DFT results

Within RPBE//rev-vdW-DF2, the reaction SiH2F* → SiH2* + F* on Rh(211) (remark: not checked against measurements; a bond is so stretched that an adsorbate may be little more than its pieces) is found to have a ΔEr (each adsorbed species calculated separately) of 0.63 eV.
The reaction RuCp2 → C10H9Ru* + H* (by C-H scission; RuCp2 = bis(cyclopentadienyl)ruthenium) at a full inhibitor layer of acetic acid (bound by AcOH → C2H3O2* + ½ H2; 6.7 per nm²), less one molecule per cell, on bare Cu(111) (1.48 nm² cell) was studied in optB88-vdW//r²SCAN+rVV10 (remark: not checked against measurements; the inhibitors move aside, over an unknown barrier), where its energy of the adsorbed products relative to the separated reactants equals 1.75 eV.
Within optB88-vdW//rev-vdW-DF2, the dissociation of adsorbed Mo(NH)F₄ into adsorbed Mo(NH)F₃ and F on Mo/N-terminated β-Mo₂N(001) (remark: this method puts whole depositions too far uphill) is found to have a ΔEr (each adsorbed species calculated separately) of -0.43 eV.
Within rev-vdW-DF2//r²SCAN+rVV10, the reaction PH2* + H* → PH* + H2(g) (elimination from an adsorbed fragment; the group's H leaves with the other site's H, and its P atom bonds to that site) at the two atoms of one dimer (Si-PH2 and Si-H) on otherwise H-passivated Si(001)-2×1 surface (2.36 nm² cell) (remark: not checked against measurements) is found to have a reaction energy including product desorption of 1.07 eV, a ΔEr to the adsorbed product state, prior to desorption of 1.00 eV and a product desorption energy of 0.07 eV.
Within RPBE//rev-vdW-DF2, the dissociation of adsorbed Ir(CH₂CHCH₂)₃ into adsorbed Ir(CH₂CHCH₂)₂(CH₂CCH₂) and H on Ir(211) (remark: this method puts whole depositions too far uphill) is found to have a ΔEr (each adsorbed species calculated separately) of -0.82 eV.
Within rev-vdW-DF2//r²SCAN+rVV10, the reaction O-H* + MoO2Br2 → O-MoOBr2(OH)* on amorphous Al₂O₃ with 7.2 OH/nm² (1.11 nm² cell) (remark: not checked against measurements; one patch of a glass that a learned potential made; the slab has a lower form) is found to have an energy of the adsorbed products relative to the separated reactants of -0.75 eV.
the elementary step CH₃C(CH₂)OH* → CH₃C(CH)OH* + H* on the Si-terminated (011) surface of MnP-type RhSi (axes b < a < c) was studied in optB88-vdW//rev-vdW-DF2 (remark: not checked against measurements), where its ΔEr (each adsorbed species calculated separately) equals -0.05 eV.
Within optB88-vdW//rev-vdW-DF2, the surface reaction CH₃C(CH)CHC(CH)CH₃(ads) + O(ads) → CH₃C(C)CHC(CH)CH₃(ads) + OH(ads) on Ru(101̄5) (remark: not checked against measurements) is found to have a ΔEr (each adsorbed species calculated separately) of -0.13 eV.
The reaction O-[C5H13O2Si]* + HfCp(NMe2)3 → O-Hf(C5H5)(NMe2)2* + [C5H13O2Si]NMe2 (HfCp(NMe2)3 = (cyclopentadienyl)tris(dimethylamido)hafnium) at a full inhibitor layer of trimethoxy(propyl)silane (bound by Si(nPr)(OMe)3 + H* → SiC5H13O2* + CH4O; 2.8 per nm²), less one molecule per cell, on amorphous SiO2 with 4.1 OH per nm² (1.45 nm² cell) was studied in HSE06-D3(BJ)//r²SCAN+rVV10 (remark: not checked against measurements; one patch of a glass that a learned potential made; the separated products may be too high; the slab has a lower form), where its net reaction energy with reactants and products at infinite separation equals 0.01 eV.
CCHC(O)CCHC* → CCHC(C)O* + CHC* on Mo(110) was studied in rev-vdW-DF2 (remark: not checked against measurements), where its ΔEr (each adsorbed species calculated separately) equals -0.56 eV.
*CH₃OH → *CH₂OH + *H on NiSi₂(111) (Si-terminated) was studied in optB88-vdW//rev-vdW-DF2 (remark: not checked against measurements), where its ΔEr (each adsorbed species calculated separately) equals -0.20 eV.
The reaction O-H* + Ru(EtCp)2 → O-Ru(EtCp)* + EtCpH (Ru(EtCp)2 = bis(ethylcyclopentadienyl)ruthenium) at a full inhibitor layer of trimethoxy(propyl)silane (bound by Si(nPr)(OMe)3 + H* → SiC5H13O2* + CH4O; 2.5 per nm²), less one molecule per cell, on amorphous HfO₂ with 6.7 OH/nm² (1.19 nm² cell) was studied in optB88-vdW//r²SCAN+rVV10 (remark: not checked against measurements; a surface atom is drawn up, over an unknown barrier; one patch of a glass that a learned potential made; the separated products may be too high), where its net reaction energy with reactants and products at infinite separation equals 2.59 eV.